Simulation summary

## Cu3PO4F3 in R3, in the Sn3PO4F3 lattice
GGA-PBE results
calculated band gap: 0.0 eV

## defect chalcopyrite CdGa2Se4
LDA (VWN) results
calculated band gap: 1.2 eV
experimental value: band gap 2.43 eV (single crystal, photoelectric measurements)

## BN in P63/mmc
r²SCAN results
calculated band gap: 4.2 eV
experimental value: band gap 6.0 eV (hexagonal, direct)

## AgTiCo6C2 in P4/mmm, on the lattice of MgTiCo6C2
GGA-PBEsol results
calculated band gap: 0.0 eV

## Pt6ZnSn in P4/mmm
WC results
calculated band gap: 0.0 eV

## HfNF in F-43m, -3.6% uniaxial strain parallel to [111]
r2SCAN+D3(BJ)-ATM results
calculated band gap: 4.4 eV

## Hf3S4Se2, atomically thin sheet
GLLB-SC results
calculated band gap: 1.9 eV

## ordered Si0.5Ge0.5 in Pmm2
PBE0@PBE results
calculated band gap: 1.7 eV
experimental value: Si0.5Ge0.5 (alloy, amorphous): optical gap 1.45 eV (film, hydrogenated a-Si,Ge:H, about 50 at.% Ge, glow discharge, Tauc plot)